| Compound | System | Functional | Remark | E_seg relative to a substitutional site in bulk Cu (negative if bound) [eV] |
|---|---|---|---|---|
| Ta at the Σ19 (331)[1-10] symmetric tilt grain boundary in fcc Cu | substituting for Cu 3.5 Å from the boundary plane, one solute atom per 1.11 nm² | r2SCAN | this method missed its lab check | 0.07 |